Calculated properties

r2SCAN, with independent particles run on Bi3Rh3O11 in Pn-3, cubic, gap: HSE06, wavelength: 248, period: 100, width: 30, height: 150 finished: film RI at 248 nm = 2.86, film extinction coefficient at 248 nm = 1.52
PBEsol, with independent particles run on Zr10Al9C16 in P63/mmc, gap: HSE06, wavelength: 248, period: 100, width: 30, height: 150 finished: film RI at 248 nm = 2.90, film extinction coefficient at 248 nm = 1.82
r2SCAN, with independent particles run on B2 CoAl, gap: HSE06, wavelength: 248, period: 100, width: 30, height: 120 finished: film RI at 248 nm = 3.18, film extinction coefficient at 248 nm = 1.44
PBEsol, with independent particles run on BaTa2Nb5O9 in P4/mmm, tetragonal, gap: HSE06, wavelength: 248, period: 100, width: 30, height: 150 finished: film RI at 248 nm = 2.30, film extinction coefficient at 248 nm = 1.43
r2SCAN+rVV10 with the gap of G0W0 from r2SCAN, with independent particles run on Li2BeSnTe4 in I-4, tetragonal, gap: G0W0, wavelength: 248, period: 100, width: 30, height: 150 finished: film RI at 248 nm = 2.95, film extinction coefficient at 248 nm = 1.44
r2SCAN, with independent particles run on TiTa4N6 in P6322, gap: HSE06, wavelength: 248, period: 100, width: 30, height: 180 finished: film RI at 248 nm = 2.78, film extinction coefficient at 248 nm = 1.63
r2SCAN, with independent particles run on SrAg2SiSe4 in I222, orthorhombic, gap: own, wavelength: 248, period: 100, width: 30, height: 150 finished: film RI at 248 nm = 2.58, film extinction coefficient at 248 nm = 1.39
r2SCAN+D4, with independent particles run on Hf4AsN4Br2 in R-3m, rhombohedral, gap: HSE06, wavelength: 248, period: 100, width: 27, height: 75 finished: film RI at 248 nm = 2.88, film extinction coefficient at 248 nm = 1.52
r2SCAN+rVV10 with the gap of G0W0 from r2SCAN, with independent particles run on Pt2ThSe4 in I41/a, tetragonal, gap: G0W0, wavelength: 248, period: 100, width: 30, height: 150 finished: film RI at 248 nm = 2.86, film extinction coefficient at 248 nm = 1.77
r2SCAN, with independent particles run on LiCrN2 in I-42d, tetragonal, gap: HSE06, wavelength: 248, period: 100, width: 30, height: 150 finished: film RI at 248 nm = 2.03, film extinction coefficient at 248 nm = 1.39
r2SCAN with the gap of HSE06, with independent particles run on ZrSe2 in R-3m, rhombohedral, gap: HSE06, wavelength: 248, period: 100, width: 30, height: 150 finished: film RI at 248 nm = 3.13, film extinction coefficient at 248 nm = 1.27